First-principles data

Formula & Space group & System & Functional & Net spin moment of the cell [μB] & Largest spin moment on one atom [μB] \\
\hline
F1 O4 Rb1 S1 & P-1 & point defect P$_{\mathrm{S}}$, 16.7% P-doped & r²SCAN & 1 & 0.363 \\